First-principles data

According to DFT (PBEsol), Au<sub>2</sub>CuSnTe<sub>4</sub> (space group I-42m) (remark: without LO-TO splitting) has a highest optical phonon frequency at Γ of 184 cm-1.
According to DFT-LDA, RhCo<sub>2</sub>Ni (space group Pmm2) ((001) in-plane biaxial strain of +0.75%) has a net spin moment of 1.1 μ_B/atom.
At the Stillinger-Weber (force field) level, CdZn4S3Se2 (space group I-4m2) shows an atomic volume of 22 Å³ per atom.
According to DFT-LDA, hexagonal LiO (space group P63/mmc) (remark: doubtful) has a direction-averaged hole mass m<sub>h</sub> (harmonic mean) of 2.351 m0.